DFT results

Task: estimate the DFT (r2SCAN) result for Ti2PtGa (space group P4/mmm).
Answer: main component V$_{zz}$ of the EFG tensor at Pt -9.04 ×10²¹ V/m² and quadrupole asymmetry parameter for platinum 0.00

Q: What does r2SCAN+rVV10 give for triclinic Gd6IrI10 (space group P-1)?
A: The main component V$_{zz}$ of the EFG tensor at Ir is 42.1 ×10²¹ V/m², the quadrupole asymmetry parameter for iridium is 0.39, the magnitude of the Ir quadrupole coupling constant is 830 MHz and the highest NQR transition frequency for Ir is 425 MHz.

Q: What does DFT (r2SCAN) give for La4Ir2Sn3Ge2 (space group C2/m)?
A: The main component V$_{zz}$ of the EFG tensor at Ir is 17.0 ×10²¹ V/m², the quadrupole asymmetry parameter for iridium is 0.37, the magnitude of the Ir quadrupole coupling constant is 335 MHz and the highest NQR transition frequency for Ir is 171 MHz.

Q: What does DFT (r2SCAN) give for LaPt$_{2}$Ga$_{2}$ (space group I4/mmm, no. 139)?
A: The main component V$_{zz}$ of the EFG tensor at Pt is -4.14 ×10²¹ V/m² and the quadrupole asymmetry parameter for platinum is 0.00.

Task: estimate the DFT (r2SCAN) result for Pt$_{5}$GeSi (space group P4/mmm, no. 123).
Answer: main component V$_{zz}$ of the EFG tensor at Si 0.49 ×10²¹ V/m²

Task: estimate the r2SCAN+rVV10 result for HgGeS (space group P3m1, no. 156).
Answer: main component V$_{zz}$ of the EFG tensor at Hg 2.05 ×10²¹ V/m², quadrupole asymmetry parameter for mercury 0.00, magnitude of the Hg quadrupole coupling constant 19.2 MHz and highest NQR transition frequency for Hg 9.60 MHz

Task: estimate the DFT (r2SCAN) result for CaAgAu$_{2}$ (space group P4/mmm, no. 123).
Answer: main component V$_{zz}$ of the EFG tensor at Au -6.92 ×10²¹ V/m², quadrupole asymmetry parameter for gold 0.00 and magnitude of the Au quadrupole coupling constant 91.5 MHz

Task: estimate the DFT (r2SCAN) result for ScRhAu2 (space group I4/mmm).
Answer: main component V$_{zz}$ of the EFG tensor at Au 3.60 ×10²¹ V/m², quadrupole asymmetry parameter for gold 0.00, magnitude of the Au quadrupole coupling constant 47.6 MHz and highest NQR transition frequency for Au 23.8 MHz

Q: What does DFT (r2SCAN) give for WFePd$_{6}$ (space group P4/mmm, no. 123)?
A: The main component V$_{zz}$ of the EFG tensor at W is 4.08 ×10²¹ V/m², the quadrupole asymmetry parameter for tungsten is 0.40, the main component V$_{zz}$ of the EFG tensor at Fe is 11.7 ×10²¹ V/m² and the quadrupole asymmetry parameter for iron is 0.14.

Task: estimate the DFT (r2SCAN) result for La$_{2}$Mg$_{4}$PdPt (space group Amm2, no. 38).
Answer: main component V$_{zz}$ of the EFG tensor at Pt 31.0 ×10²¹ V/m² and quadrupole asymmetry parameter for platinum 0.63

Task: estimate the DFT (r2SCAN) result for Pd$_{3}$AuAs$_{8}$ (space group R$\bar{3}$, no. 148).
Answer: main component V$_{zz}$ of the EFG tensor at Au -1.29 ×10²¹ V/m², quadrupole asymmetry parameter for gold 0.00, magnitude of the Au quadrupole coupling constant 17.1 MHz and highest NQR transition frequency for Au 8.55 MHz

Task: estimate the r2SCAN+rVV10 result for HgC$_{12}$N$_{6}$H$_{8}$Br$_{2}$ (space group P$\bar{1}$, no. 2).
Answer: main component V$_{zz}$ of the EFG tensor at Hg 39.1 ×10²¹ V/m², quadrupole asymmetry parameter for mercury 0.94, magnitude of the Hg quadrupole coupling constant 366 MHz and highest NQR transition frequency for Hg 208 MHz

Task: estimate the r2SCAN+rVV10 result for Ba$_{4}$ZnIn (space group P4/mmm, no. 123).
Answer: main component V$_{zz}$ of the EFG tensor at Zn 0.72 ×10²¹ V/m², magnitude of the Zn quadrupole coupling constant 2.13 MHz and highest NQR transition frequency for Zn 0.640 MHz

Task: estimate the DFT (r2SCAN) result for K$_{2}$SrOsO$_{5}$ (space group Immm, no. 71).
Answer: main component V$_{zz}$ of the EFG tensor at Os -5.00 ×10²¹ V/m², quadrupole asymmetry parameter for osmium 0.65, magnitude of the Os quadrupole coupling constant 104 MHz and highest NQR transition frequency for Os 55.5 MHz

Q: What does r2SCAN+rVV10 give for C14H20ClIrN2S (space group P-1)?
A: The main component V$_{zz}$ of the EFG tensor at Ir is 35.0 ×10²¹ V/m², the quadrupole asymmetry parameter for iridium is 0.65, the magnitude of the Ir quadrupole coupling constant is 690 MHz and the highest NQR transition frequency for Ir is 369 MHz.

Q: What does DFT (r2SCAN) give for Ba$_{2}$IrPt$_{3}$Sn$_{4}$ (space group P$\bar{4}$m2, no. 115)?
A: The main component V$_{zz}$ of the EFG tensor at Ir is 1.93 ×10²¹ V/m² and the quadrupole asymmetry parameter for iridium is 0.00.

Task: estimate the DFT (r2SCAN) result for Y$_{2}$MnIr$_{3}$ (space group R$\bar{3}$m, no. 166).
Answer: main component V$_{zz}$ of the EFG tensor at Ir -22.0 ×10²¹ V/m², quadrupole asymmetry parameter for iridium 0.90, magnitude of the Ir quadrupole coupling constant 435 MHz and highest NQR transition frequency for Ir 245 MHz

Q: What does DFT (r2SCAN) give for Y$_{3}$PdZn (space group Fmmm, no. 69)?
A: The main component V$_{zz}$ of the EFG tensor at Pd is 6.57 ×10²¹ V/m², the quadrupole asymmetry parameter for palladium is 0.73, the magnitude of the Pd quadrupole coupling constant is 105 MHz, the highest NQR transition frequency for Pd is 29.0 MHz, the main component V$_{zz}$ of the EFG tensor at Zn is -0.16 ×10²¹ V/m² and the quadrupole asymmetry parameter for zinc is 1.

Task: estimate the DFT (r2SCAN) result for La5IrAg2 (space group Pbam).
Answer: main component V$_{zz}$ of the EFG tensor at Ir 47.5 ×10²¹ V/m², quadrupole asymmetry parameter for iridium 0.01, magnitude of the Ir quadrupole coupling constant 938 MHz and highest NQR transition frequency for Ir 469 MHz

Task: estimate the DFT (r2SCAN) result for Y$_{4}$Ru$_{2}$Au (space group R$\bar{3}$m, no. 166).
Answer: main component V$_{zz}$ of the EFG tensor at Au 0.85 ×10²¹ V/m² and quadrupole asymmetry parameter for gold 0.00

Task: estimate the DFT (r2SCAN) result for NpRhIr$_{2}$B$_{2}$ (space group Cmmm, no. 65).
Answer: main component V$_{zz}$ of the EFG tensor at Rh -1.52 ×10²¹ V/m², quadrupole asymmetry parameter for rhodium 0.01, main component V$_{zz}$ of the EFG tensor at Ir 11.4 ×10²¹ V/m², quadrupole asymmetry parameter for iridium 0.86, magnitude of the Ir quadrupole coupling constant 225 MHz and highest NQR transition frequency for Ir 125 MHz

Q: What does DFT (r2SCAN) give for ZrPtAl$_{2}$ (space group Cmcm, no. 63)?
A: The main component V$_{zz}$ of the EFG tensor at Pt is 18.6 ×10²¹ V/m² and the quadrupole asymmetry parameter for platinum is 0.18.

Q: What does DFT (r2SCAN) give for FePdAgAu (space group P4mm)?
A: The main component V$_{zz}$ of the EFG tensor at Au is 4.50 ×10²¹ V/m², the quadrupole asymmetry parameter for gold is 0.00, the magnitude of the Au quadrupole coupling constant is 59.6 MHz and the highest NQR transition frequency for Au is 29.8 MHz.

Q: What does DFT (r2SCAN) give for AgAu$_{2}$ (space group P$\bar{3}$m1, no. 164)?
A: The main component V$_{zz}$ of the EFG tensor at Au is -2.50 ×10²¹ V/m², the quadrupole asymmetry parameter for gold is 0.00, the magnitude of the Au quadrupole coupling constant is 33.1 MHz and the highest NQR transition frequency for Au is 16.5 MHz.

Q: What does DFT (r2SCAN) give for Ir3PdGa4 (space group P4/mmm)?
A: The main component V$_{zz}$ of the EFG tensor at Pd is 0.07 ×10²¹ V/m², the quadrupole asymmetry parameter for palladium is 0.00, the magnitude of the Pd quadrupole coupling constant is 1.12 MHz and the highest NQR transition frequency for Pd is 0.335 MHz.

Task: estimate the DFT (r2SCAN) result for BaRhIrGe2 (space group I-4m2).
Answer: main component V$_{zz}$ of the EFG tensor at Rh 1.08 ×10²¹ V/m²

Q: What does r2SCAN+rVV10 give for Ba$_{2}$HgNpS$_{6}$ (space group P2$_{1}$/c, no. 14)?
A: The main component V$_{zz}$ of the EFG tensor at Hg is -38.0 ×10²¹ V/m² and the quadrupole asymmetry parameter for mercury is 0.14.

Task: estimate the DFT (r2SCAN) result for SrCaAu$_{2}$As$_{2}$ (space group P$\bar{3}$m1, no. 164).
Answer: main component V$_{zz}$ of the EFG tensor at Au 43.5 ×10²¹ V/m², quadrupole asymmetry parameter for gold 0.00, magnitude of the Au quadrupole coupling constant 576 MHz and highest NQR transition frequency for Au 288 MHz

Task: estimate the DFT (r2SCAN) result for LaZrTiIr2 (space group I-4m2).
Answer: main component V$_{zz}$ of the EFG tensor at Ir -22.4 ×10²¹ V/m², quadrupole asymmetry parameter for iridium 0.24, magnitude of the Ir quadrupole coupling constant 442 MHz and highest NQR transition frequency for Ir 223 MHz

Q: What does DFT (r2SCAN) give for YV$_{2}$Ir$_{2}$ (space group I4/mmm, no. 139)?
A: The main component V$_{zz}$ of the EFG tensor at Ir is -19.1 ×10²¹ V/m², the quadrupole asymmetry parameter for iridium is 0.00, the magnitude of the Ir quadrupole coupling constant is 377 MHz and the highest NQR transition frequency for Ir is 189 MHz.

Q: What does DFT (r2SCAN) give for CaAu6Si2 (space group P4/mmm)?
A: The main component V$_{zz}$ of the EFG tensor at Si is 0.72 ×10²¹ V/m².

Q: What does DFT (r2SCAN) give for hexagonal CaPt6CuB2 (space group P6/mmm)?
A: The main component V$_{zz}$ of the EFG tensor at Pt is -10.5 ×10²¹ V/m² and the quadrupole asymmetry parameter for platinum is 0.01.